Crystal  Space group  System  Functional  Result
monoclinic Ge₄Ni₃Pd  Pm  -  PBEsol  a 5.425 Å; unit cell dimension b 3.472 Å; lattice parameter c 5.874 Å; ρ 8.602 g cm⁻³; mean NN distance 2.363 Å; angle between the a and c axes of the conventional cell 90.24 °
orthorhombic Co₂Hf₂NdRh₃  Pbam  -  PBE  a 6.003 Å; unit cell dimension b 10.28 Å; lattice parameter c 4.374 Å
cubic AgAlCu₂  F4̄3m  -  PBEsol  a 5.997 Å; ρ 8.068 g cm⁻³; mean NN distance 2.597 Å
monoclinic O₆RuSr₂Zr  C2/m  uniaxial strain ε = -1.6% along [001]  PBE  a 9.869 Å; unit cell dimension b 5.763 Å; lattice parameter c 5.667 Å; ρ 5.823 g cm⁻³; mean NN distance 2.116 Å; minimum distance from O to its nearest neighbors 1.992 Å